DFT results

YCuOSe (space group #129) / N12 / elastic stiffness coefficient c13: 55.48 GPa / elastic stiffness coefficient c33: 104.5 GPa / elastic stiffness coefficient c44: 34.47 GPa / Poisson's ratio νH in the Hill approximation: 0.284 / longitudinal wave velocity of the polycrystalline aggregate: 4.714 km/s / transverse wave speed cT in a polycrystalline solid: 2.587 km/s